Computed values

Task: estimate the r²SCAN result for Zn6Sr5NaO12 (No. 6).
Answer: crystallographic density Dx 5.34 g cm⁻³, energy relative to competing phases 33 meV atom⁻¹, energy of cohesion 4.33 eV/atom and density of states at the Fermi energy 0.25 per eV per atom

Q: What does r²SCAN give for TaO2F (No. 155)?
A: The crystallographic density Dx is 5.89 g cm⁻³, the energy relative to competing phases is 18 meV atom⁻¹ and the energy of cohesion is 6.89 eV/atom.